{"formula": "WOBr4", "sg": "I4", "case": "N on O's site", "xc": "r²SCAN+rVV10 with HSE06 band edges", "remark": "further charges may be stable", "transition level above valence band (0/-1) [eV]": 0.80, "transition level below conduction band (0/-1) [eV]": 1.00}
{"formula": "ilmenite-type magnesium metagermanate(01-12) surface", "sg": "R-3", "case": "terminated by O over O and Mg, from the bulk band edges", "xc": "r2SCAN", "electron affinity [eV]": 2.42}
{"formula": "Sr2Al6O11", "sg": "Pnnm", "case": "Al and Sr on each other's sites, charge: 0", "xc": "r2SCAN", "remark": "ends as another defect, in which an exchanged atom lies far from the site that it was given", "energy to exchange two nearby atoms [eV]": 5.80}
{"formula": "HfTi2Pd4Sb4", "sg": "I-42m", "case": "(101) surface, ending in half a plane of Sb over Pd", "xc": "r2SCAN", "outer atoms move out from slab middle (Sb) [Å]": -0.21}
{"formula": "CdZnS2", "sg": "Pmc21", "case": "Pr on Cd's site, in the growth that favours it most", "xc": "r²SCAN with HSE06 band edges", "formation energy with Fermi level at valence band top (charge +1) [eV]": -0.53, "formation energy with Fermi level at valence band top (charge 0) [eV]": 2.05, "formation energy with Fermi level at valence band top (charge -1) [eV]": 5.24}
{"formula": "CsAl(NH2)4(1 0 0) surface", "sg": "P4/n", "case": "terminated by H over NH", "xc": "r²SCAN+rVV10", "outer atoms move out from slab middle (H) [Å]": 0.07}
{"formula": "Fe6Si(10-11) surface", "sg": "R-3m", "case": "terminated by Fe over Fe and Si", "xc": "r2SCAN", "work function [eV]": 3.86}
{"formula": "Bi6WO12", "sg": "R-3", "case": "Va_O defect, Wyckoff site 18f, x = 0.04, y = 0.2, z = 0.39", "xc": "DD-RSH-CAM", "transition level above valence band (+2/0) [eV]": 2.40, "transition level below conduction band (+2/0) [eV]": 1.44}
{"formula": "Sr3Ta4O12(1 1 0) surface", "sg": "Im-3", "case": "terminated by O (out of 4 O) over SrTa2O2, 4 O and Sr2Ta2O2", "xc": "r2SCAN", "work function [eV]": 2.95}
{"formula": "scheelite calcium tungsten oxide", "case": "Va_O defect, at the chemical potential limit most favorable to the defect", "xc": "r²SCAN with HSE06 band edges", "remark": "further charges may be stable", "formation energy with Fermi level at valence band top (charge +2) [eV]": -3.87, "formation energy with Fermi level at valence band top (charge +1) [eV]": -1.43, "formation energy with Fermi level at valence band top (charge 0) [eV]": 2.20}
{"formula": "Na2ZrGe2O7(1 -1 0) surface", "sg": "P-1", "case": "terminated by O over O", "xc": "r2SCAN", "surface energy [J/m2]": 0.73}
{"formula": "Mg2AsN3", "sg": "Cmc21", "case": "Tb on Mg's site, in equilibrium with the phases into which the crystal would decompose", "xc": "r²SCAN with HSE06 band edges", "formation energy with Fermi level at valence band top (charge +1) [eV]": -0.70}
{"formula": "Mn5GaSe8", "sg": "F-43m", "case": "(111) surface, ending in Mn over Ga and, on the other side, ending in Mn over 3 Se", "xc": "r2SCAN", "mean surface energy [J/m²]": 0.68, "mean tensile surface stress averaged over directions [N/m]": 0.5}
{"formula": "C-type yttria", "case": "(Si_Y–Al_Y) defect complex", "xc": "HSE06", "metastable transition level above valence band (+1/0) [eV]": 4.94, "metastable transition level below conduction band (+1/0) [eV]": 0.72, "metastable transition level above valence band (0/-1) [eV]": 4.61, "metastable transition level below conduction band (0/-1) [eV]": 1.05}
{"formula": "spinel Cu2GeO4(1 1 2) surface", "case": "terminated by half a layer of O over half a layer of Cu, half a layer of O and O", "xc": "r2SCAN", "moment within spheres of topmost atoms (Cu) [μB]": 0.60}
{"formula": "CaFe2O4-type strontium scandate", "case": "Zr_Sc defect, Wyckoff site 4c, atomic coordinates 0.08, 0.25, 0.89", "xc": "DD-RSH-CAM", "remark": "further charges may be stable", "transition level above valence band (+1/0) [eV]": 6.05, "transition level below conduction band (+1/0) [eV]": 0.48}